First-principles data

Compound  Space group  Method  Result
orthorhombic Ti$_{2}$GeO$_{6}$  Pnnm  r2SCAN meta-GGA  density 4.84 g/cm³; energy above competing phases 12 meV/atom; cohesive energy 6.16 eV/atom
monoclinic Ca$_{7}$Pd$_{3}$O$_{12}$  C2  r2SCAN meta-GGA  energy of formation -2.29 eV/atom
rhombohedral Co$_{2}$Ge$_{3}$Te$_{3}$  R$\bar{3}$  HSE06 hybrid DFT  computed least direct gap 0.85 eV
In4Bi3Sb  P4mm  r²SCAN+rVV10  energy of formation -0.03 eV/atom
tetragonal rhodium vanadate (RhVO$_{4}$)  P4$_{3}$  r²SCAN+U  energy of formation -1.77 eV/atom
trigonal Sr$_{10}$(AsO$_{4}$)$_{6}$(O$_{2}$)  P$\bar{3}$  HSE06 hybrid DFT  computed least direct gap 4.28 eV
cubic Hf$_{2}$CrCo$_{20}$B$_{6}$  Fm$\bar{3}$m  r2SCAN meta-GGA  volume 10.1 Å³/atom
orthorhombic Sr$_{2}$PdO$_{3}$  Immm  r2SCAN meta-GGA  net moment 0.00 μB/atom